Compound & Space group & Case & experiment & Theory & Remark & Result \\
\hline
Mg4IrCu & I422 & - & - & hybrid DFT (HSE06) & - & formation enthalpy -0.32 eV atom⁻¹ \\
Ga1 Re3 & Fm-3m & keeping the Mn3Ga lattice & - & DFT (LDA) & doubtful & mean carrier speed at the Fermi energy 4.329 10⁵ m/s \\
AgIn2 & P4/mmm & - & - & DFT (r2SCAN) & - & density of states within about 0.2 eV of the Fermi energy 0.314 states/eV per atom; Drude ħω_p (rms average over x, y and z) 7.365 eV; ħω_p,ab 7.675 eV; ħω_p,c 6.701 eV; product of resistivity and electron mean free path, averaged over directions 11.70 10⁻¹⁶ Ω m²; in-plane ρλ product 11.16 10⁻¹⁶ Ω m² \\
Bi1 La1 Li2 S4 & P2/m & - & - & DFT (r2SCAN) & - & average volume per atom 22.4 Å³/atom \\
ordered Mg0.5Hg0.25Zn0.25Te & Pmm2 & keeping the Cd2HgZnTe4 lattice & - & PBEsol+U+SOC & - & computed band gap 0.67 eV \\
ordered Cd0.75Zn0.25S0.75Te0.25 & R3m & - & - & vdW-DF & - & average volume per atom 27.7 Å³/atom \\
Cd1 La1 Y4 & P4/mmm & - & - & DFT (PBEsol) & - & average volume per atom 29.7 Å³/atom \\
3R-AgAlO2 & - & at a pressure of 12 GPa & - & hybrid DFT (HSE06) & - & computed smallest direct gap 4.111 eV \\
Al1 Ni1 Ti1 W1 & F-43m & - & - & DFT (PBEsol) & - & elastic constant C44 63.62 GPa; Drude ħω_p (rms average over x, y and z) 4.001 eV; product of resistivity and electron mean free path, averaged over directions 8.167 10⁻¹⁶ Ω m²; isotropic Poisson ratio (VRH) 0.374; aggregate compressional wave velocity VP 5.104 km s⁻¹; isotropic aggregate VS 2.292 km s⁻¹ \\
Al1 N1 & P42/mnm & - & Al1 N1 (P63mc): shear modulus 130.8 GPa, Young's modulus 320 GPa (ceramic, hot isostatically pressed); Al1 N1 (hexagonal, P63mc): Poisson's ratio 0.25 (ceramic), microindentation hardness 12 GPa & DFT (PBEsol) & - & Hill-averaged shear modulus GH 96.45 GPa; isotropic Young's modulus in the Voigt–Reuss–Hill (VRH) scheme 247.5 GPa; total energy per atom referenced to the wurtzite (B4) structure 38.81 meV/atom; isotropic Poisson ratio (VRH) 0.283; calculated Vickers hardness (empirical relation) 14.56 GPa \\
zincblende BeTe & - & - & - & CAM-B3LYP & - & average volume per atom 22.4 Å³/atom \\
F6 Ni1 W1 & R-3 & - & - & rVV10 & - & largest local magnetic moment (spin contribution) 1.456 Bohr magnetons \\
As1 Co4 Ge3 La2 & Amm2 & keeping the La2Co4Sb3As lattice & - & hybrid DFT (HSE06) & doubtful: it relaxed to a cell whose proportions differ from the given one's by over 8% & computed band gap 0.00 eV \\
C1 Hf3 N3 Ta1 & Immm & - & - & SCAN+rVV10 & - & density of states within about 0.2 eV of the Fermi energy 0.272 states/eV per atom \\
Au1 Ir2 & Fd-3m & keeping the Ni2Au lattice & - & r2SCAN-L & - & density of states within about 0.2 eV of the Fermi energy 1.304 states/eV per atom \\
Ag1 La1 Zn2 & R3m & - & - & hybrid DFT (HSE06) & doubtful: it includes the strain energy of another functional's geometry & formation enthalpy -0.24 eV atom⁻¹ \\